First-principles data

When the reaction O-H* + MoOCl4 → O-MoOCl3* + HCl on aminated m-HfO$_{2}$(001) with 3.8 bridging NH$_{2}$/nm² and 3.8 bridging OH/nm² (supercell area 1.06 nm², p$_{gas}$ = 10 Pa) is calculated with transition-state theory on optB88-vdW//r2SCAN+rVV10 (remark: r2SCAN+rVV10 missed its lab check on sticking probabilities; a higher saddle may lie on the way; an unconfirmed saddle; from a constrained structure, not a true saddle; the slab has a lower form; with estimated vibrations), the log10 of the net rate per site in s⁻¹, ignoring competing reactions (150 °C) is 4.2, the log10 of the net rate per site in s⁻¹, ignoring competing reactions (250 °C) is 4.1, the log10 of the net rate per site in s⁻¹, ignoring competing reactions (350 °C) is 4.0 and the log10 of the net rate per site in s⁻¹, ignoring competing reactions (450 °C) is 3.9.